Simulation summary

Cl5MnTl3 in No. 140 by r2SCAN+U+rVV10 shifted to the HSE06 gap → ordinary-ray index of refraction at a wavelength of 589 nm 2.14, refractive index n in the crystallographic c direction at λ = 589 nm 2.08
BaO6SnTe in No. 149 by r2SCAN shifted to the HSE06 gap → ordinary-ray index of refraction at a wavelength of 589 nm 1.82, refractive index n in the crystallographic c direction at λ = 589 nm 1.79
Tl2FeCl3F in Immm by r2SCAN+U+rVV10 shifted to the HSE06 gap → index of refraction along a at a wavelength of 589 nm 2.13, nb(589 nm) 2.16, refractive index n in the crystallographic c direction at λ = 589 nm 2.13
As2Au2F12Se6 in No. 2 by r2SCAN+rVV10 shifted to the HSE06 gap → n(589 nm) at 21° from the a axis 2.19, refractive index (589 nm, 29° from c) 2.23, real part of the refractive index at 589 nm with the electric field 10° off the b axis 2.77